Calculated properties

Nb<sub>7</sub>Ru<sub>6</sub>B<sub>8</sub> (P6/m), at the r2SCAN equilibrium geometry by LAK => v<sub>F</sub> (Fermi-surface average) 3.04 ×10⁵ m/s
TaRuB (Pmma), relaxed using the r2SCAN functional, b the shortest axis and a the longest by hybrid DFT (HSE06) => v<sub>F</sub> (Fermi-surface average) 4.62 ×10⁵ m/s
Rb<sub>2</sub>SbBr<sub>6</sub> (Fm-3m), at the r2SCAN equilibrium geometry by DFT (PBEsol) (remark: without dispersion, so weakly bound layers or chains may lie too far apart) => v<sub>F</sub> (Fermi-surface average) 2.68 ×10⁵ m/s
fluorite-type LaH<sub>2</sub> (Fm-3m), at the r2SCAN equilibrium geometry by r2SCAN+SOC => v<sub>F</sub> (Fermi-surface average) 5.60 ×10⁵ m/s
Y<sub>2</sub>ReC<sub>2</sub> (Pnma), r2SCAN-relaxed structure, b < a < c by DFT (r2SCAN) => v<sub>F</sub> (Fermi-surface average) 3.65 ×10⁵ m/s
La2B3Cl (P-6m2), r2SCAN structure by hybrid DFT (HSE06) => v<sub>F</sub> (Fermi-surface average) 3.14 ×10⁵ m/s
LaZnGa (P6<sub>3</sub>/mmc), at the r2SCAN equilibrium geometry by DFT (r2SCAN) => v<sub>F</sub> (Fermi-surface average) 5.05 ×10⁵ m/s
Heusler MgNi<sub>2</sub>In, at the r2SCAN equilibrium geometry by DFT (r2SCAN) => v<sub>F</sub> (Fermi-surface average) 6.74 ×10⁵ m/s
Zr<sub>5</sub>CdPb<sub>3</sub> (P6<sub>3</sub>/mcm), at the r2SCAN equilibrium geometry by r2SCAN+SOC => v<sub>F</sub> (Fermi-surface average) 3.05 ×10⁵ m/s
fluorite-type PtAl2 (Fm-3m), r2SCAN structure by r2SCAN+SOC => v<sub>F</sub> (Fermi-surface average) 10.4 ×10⁵ m/s
CsCl-type LuHg, at the r2SCAN equilibrium geometry by r2SCAN+SOC => v<sub>F</sub> (Fermi-surface average) 7.21 ×10⁵ m/s
Pd<sub>4</sub>S (P-42<sub>1</sub>c), at the r2SCAN equilibrium geometry by LAK => v<sub>F</sub> (Fermi-surface average) 3.10 ×10⁵ m/s